Computed values

| Crystal | Space group | System | Method | Remark | Result |
|---|---|---|---|---|---|
| SiHCl* decomposition to SiCl* + H* over Co/Si-terminated CoSi(100) with 13.7 atoms/nm² of predeposited silicon | - | in-plane cell area 1.17 nm² | rev-vdW-DF2 | the surface itself rearranges | silicon-hydrogen distance in the activated complex (bond being broken) 1.91 angstrom; imaginary frequency of the transition state (magnitude, rigid slab) 490 cm^-1; Bader charge on the adsorbate in the transition state (net) -0.50 e; zero-point energy correction to the forward activation energy -0.08 eV |
| C | Fd-3m | S on C's site next to a vacancy of C, charge -2, atom: S with 6 C at 2.00 Å, part of the defect | HSE06 ΔSCF on r²SCAN geometries | such values missed their lab check, which had only other elements; one k-point can split like atoms by about 0.3 eV | ΔEB(S 2p) relative to S_C (q = +2) -7.95 eV |
| MoC | P-6m2 | Li in solid solution, chemical-potential range limited by precipitation of the pure elements or by vacancies forming spontaneously, without other compounds as competing phases | RPBE on r²SCAN geometries | the same calculation in r2SCAN missed its lab check | Mo-rich equilibrium activation enthalpy of diffusion via V_Mo, with its most stable site as the zero of energy 8.61 eV; equilibrium activation energy Q for diffusion via Mo vacancies in the C-rich limit, measured from its lowest-energy site 7.87 eV |
| tungstenite (WS2) | P6_3/mmc | pair made of Ta incorporated on the W sublattice and a H interstitial defect, 2H polytype, at the measured lattice, charge 0, atom: W with 1 H at 1.83 Å and 6 S at 2.39 to 2.44 Å, 1.8 Å from the defect | r²SCAN ΔSCF | such values missed their lab check, which had only other elements | change in tungsten 4f binding energy from its perfect-crystal value 0.36 eV; initial-state W 4f binding-energy shift with respect to the pristine crystal 0.34 eV; ΔEB(W 4f) due to final-state effects (vs. the pristine host) 0.02 eV |
| SiC | F-43m | vanadium on the silicon sublattice at the C-core 30° Shockley partial dislocation, Burgers vector 1/6⟨112⟩, line along ⟨110⟩, glide plane (111), core structure: glide set, with its core atoms paired along the line, one defect per 12.3 Å of line | dielectric-dependent r²SCAN hybrid on r²SCAN geometries | the same calculation in r2SCAN missed its lab check in Si | binding energy to the dislocation (positive = attractive) for a mid-gap Fermi level, charge state 0 at the core and +1 in the bulk 0.79 eV |
| gaseous Cu(allyl)2 | - | name: bis(allyl)copper | G0W0@ωB97X-D3(BJ)//ωB97X-D3(BJ) | not checked against measurements | negative of the energy of occupied level 19 relative to vacuum, counted from the highest, degenerate levels grouped 16.1 eV; negative of the energy of occupied level 20 relative to vacuum, counted from the highest, degenerate levels grouped 16.2 eV; negative of the energy of occupied level 21 relative to vacuum, counted from the highest, degenerate levels grouped 18.5 eV; negative of the energy of occupied level 22 relative to vacuum, counted from the highest, degenerate levels grouped 21.5 eV; negative of the energy of occupied level 23 relative to vacuum, counted from the highest, degenerate levels grouped 25.1 eV |
| TiN | Fm-3m | randomly placed B atoms on N sites, 2.9 per 100 lattice sites, or 6% of the N sites, atoms at rest, averaged over directions | PBEsol + Kubo-Greenwood | - | residual resistivity ρ0 5.5 uOhm cm; residual resistivity per unit defect concentration 1.9 μΩ cm per % of sites |
| non-crystalline Ga-Zn oxide of metal composition Ga:Zn = 2:1 | - | Ga atom (bonded to 4 O; 3.59 Å from the defect) at an O vacancy holding two H (charge +2; as one H on metal and a hydroxyl; the missing O was bonded to 2 Ga and 1 Zn; nearest metals Ga at 1.8 Å, Ga at 1.9 Å, Zn at 3.2 Å, Ga at 3.4 Å and Ga at 3.5 Å) | LAK on r²SCAN geometries | such values missed their lab check; a learned potential made the glass | C_Q (e²qQ/h) of ⁷¹Ga 5.7 MHz |
| monoclinic HfO2 | P21/c | Si on Hf's site next to interstitial Cu, charge +1, atom: Cu with 5 O at 1.93 to 2.21 Å, 1 Si at 2.34 Å and 1 Hf at 2.80 Å, part of the defect | PBEsol ΔSCF on r²SCAN geometries | such values missed their lab check, which had only other elements | ΔEB(Cu 2p) relative to Cu_Hf (q = -3) 2.42 eV |
| monoclinic ZrO2 | P2_1/c | pair made of N incorporated on the O sublattice and Sc incorporated on the Zr sublattice, charge +1, at a 3-fold site of O, C1 symmetry, local vibrational mode: the only one, mainly a stretch of O-N | HSE06 at r²SCAN's lattice | its lab check passed, but had no case like this | ν_harm 1052 cm^-1 |
| HfC | Fm-3m | Al on C's site | r2SCAN meta-GGA | not checked against measurements | solution energy of Al relative to bulk Al and diamond 5.34 eV |
| amorphous Ga-Zn oxide (Ga:Zn = 1:5) | - | Zn atom (bonded to 4 O; 2.48 Å from the defect) at interstitial H (charge +1; as a hydroxyl; nearest metals Ga at 2.4 Å, Zn at 2.4 Å, Zn at 2.5 Å, Ga at 2.6 Å and Zn at 2.7 Å) | r2SCAN meta-GGA | not checked against measurements; a learned potential made the glass; without the cell's charged background, about 0.2 eV higher per unit of positive charge; with the core hole its sign may differ | Zn 1s XPS binding energy shift (initial-state approximation) referenced to the mean of all Zn sites in the defect-free film -0.52 eV; change in the atom's initial-state Zn 1s binding energy on introducing the defect 0.01 eV |
| Ir | Fm-3m | kink in the A-type step on the (111) surface, Ir atom with coordination number 11 (cutoff 3.25 Å) on the unreconstructed (9 7 13) vicinal surface, kink spacing 6.8 Å, terrace width 9.1 Å | DFT (PBEsol) | - | outward relaxation perpendicular to the vicinal surface relative to the bulk-terminated position 0.07 angstrom; average bond length change relative to bulk -0.2 %; occupied d-band center relative to the Fermi level -3.61 eV |
| CH2CHCH2* → CH2CHCH* + H* on the Ni/Si-terminated NiSi(010) surface (lattice parameters b < a < c) | - | - | optB88-vdW//rev-vdW-DF2 | not checked against measurements | surface reaction energy ΔE, each adsorbate in its own cell 0.09 eV |
| gas-phase dissociative ionization e⁻ + Se(NH2)(NEt2) → Se(NH2) + NEt2⁺ (rearranged) + 2 e⁻ | - | - | ωB97M-V//ωB97X-D3(BJ) | not checked against measurements | thermochemical onset at 0 K 6.98 eV |
| Mn_5 cluster on the clean W-terminated WC(0001) surface | - | lowest-energy geometry found, no chemical reaction with the support | r²SCAN+rVV10 | this method missed its lab check | binding energy per atom relative to isolated adatoms (positive = bound) 0.33 eV; energy to remove one atom from the cluster as an isolated adatom 0.55 eV; per-atom atomization energy of the supported cluster, to free atoms and the bare surface 3.39 eV; splitting energy into 3-atom + 2-atom adsorbed clusters 0.67 eV |